First-principles data

gas-phase protolysis Ir(MeCp)(chd) + HBr → Ir(chd)Br + MeCpH, MeCpH: 1-methylcyclopentadiene, chd: 1,3-cyclohexadiene
functional: ωB97X-D3(BJ)
interatomic distance R(Ir-Br) of the newly created bond in the first product: 2.37 Å
Mayer bond order (MBO) of the newly formed Ir–Br bond in the first product: 0.96
Hirshfeld partial charge on the Ir atom of the first product: 0.13 e
distance between the newly bonded H and C atoms in the second product: 1.11 Å
MBO(H–C) for the new bond in the second product: 0.92